Computed values

Within r²SCAN+U, EuMg2Bi2 [No. 164] is found to have an average spin moment per Eu atom including induced moments of 6.98 Bohr magnetons.
Within DFT (r2SCAN), Ba2BiPdO6 [No. 12] is found to have an average spin moment per Pd atom including induced moments of 1 Bohr magnetons.
CuSO3 [No. 12] was studied in r²SCAN+rVV10, where its average spin moment per Cu atom including induced moments equals 1 Bohr magnetons.
MnNbF6 [No. 2] was studied in r²SCAN+U, where its average spin moment per Mn atom including induced moments equals 5 Bohr magnetons and its average spin moment per Nb atom including induced moments equals 1 Bohr magnetons.
Within DFT (r2SCAN), LaScMg2 [No. 123] is found to have an average spin moment per La atom including induced moments of 0.33 Bohr magnetons and an average spin moment per Sc atom including induced moments of 0.32 Bohr magnetons.
Ac2MnSnS6 [No. 14] was studied in DFT (r2SCAN), where its average spin moment per Mn atom including induced moments equals 4.89 Bohr magnetons.
Within r²SCAN+U, FeV(PO4)2(OH)2 [No. 2] is found to have an average spin moment per Fe atom including induced moments of 5 Bohr magnetons.
NaCa3IrO6 [R-3c] was studied in DFT (r2SCAN), where its average spin moment per Ir atom including induced moments equals 1.92 Bohr magnetons.